- Zr2Al (I4/mcm): r2SCAN (remark: without LO-TO splitting) maximum zone-center phonon frequency (no LO-TO splitting) 363 1/cm
- BaSrPF (P4/nmm): r²SCAN+D4 harmonic mean of the directional hole effective masses 1.306 m₀
- Fe1 Mn4 (No. 87), at 4 GPa: optB86b-vdW density of states N(E) averaged over approximately EF ± 0.4 eV 1.278 states/eV per atom, largest local magnetic moment (spin contribution) 1.184 μ_B
- Si5C (P-6m2), -3% uniaxial strain along [1-100], other dimensions held: HSE06 density of states N(E) averaged over approximately EF ± 0.4 eV 0.074 states/eV per atom, E(ε) − E(0) 9.776 meV per atom, applied uniaxial stress (σ > 0 for tension) -6.128 GPa
- BaCu4As2 (Cmmm), at 5 GPa: LDA computed band-gap energy 0.0 eV
- Ca2 H2 Se1 (No. 139): r2SCAN atomic volume 17 Å³ per atom
- KGaH4 (F-43m): r2SCAN computed direct gap Eg,dir 5.393 eV
- RbMgSbCl6 (P312): r2SCAN (remark: without LO-TO splitting) maximum zone-center phonon frequency (no LO-TO splitting) 292 1/cm
- Al1 Cd1 Ge1 N3 (No. 4): HSE06 calculated density 5.824 g/cm3, average nearest-neighbor distance 1.915 Å, unit cell dimension a 5.667 Å, cell parameter along the b axis 5.193 Å, lattice parameter c 5.677 Å, cell angle beta (conventional cell) 119.9 °
- Cd2 N2 Zr1 (No. 164): PBEsol E_f -0.6 eV atom⁻¹
- Mg1 Ni1 P1 (No. 129): PBEsol (remark: without LO-TO splitting) maximum zone-center phonon frequency (no LO-TO splitting) 352 1/cm
- ordered Cd0.25Zn0.75S0.5Te0.5 (No. 6): PBEsol (remark: without LO-TO splitting) maximum zone-center phonon frequency (no LO-TO splitting) 298 1/cm
- ordered ZnS0.25Se0.25Te0.5 (No. 111): SCAN0 computed band-gap energy 2.7 eV
- LaPdSi (P-6m2), +2.4% uniaxial strain along [1-100]: HSE06 atomic volume 23 Å³ per atom
- ZnCdGa4O8 (C2/m): PBEsol computed band-gap energy 0.9 eV
- Mo1 O6 Sr3 (No. 12): HSE06 E_f -2.7 eV atom⁻¹
- As1 Ba1 Mo1 O6 (No. 149): PBEsol (remark: doubtful) atomic volume 14 Å³ per atom
- Pt1 Rh2 Ru1 (No. 119): PET-OMat-S (machine-learned potential) lowest zone-centre optic mode frequency (negative when imaginary) 148.5 1/cm
- Al2 Zn1 Zr2 (No. 139): r²SCAN+rVV10 (remark: doubtful: it includes the strain energy of another functional's geometry) E_f -0.3 eV atom⁻¹
- Al7NAs6 (R3m): PET-OMat-S (machine-learned potential) atomic volume 22 Å³ per atom
- Zr3Mo3N4 (R32): PBEsol E_f -1.0 eV atom⁻¹
- GaAl2N3 (Imm2), at 12 GPa: r2SCAN atomic volume 10 Å³ per atom
- Cs1 S2 Y1 (No. 166): SevenNet-0+D3(BJ) (machine-learned potential) atomic volume 29 Å³ per atom
- Au1 Cu1 Hf1 Ni1 (No. 47): LDA E_f -0.2 eV atom⁻¹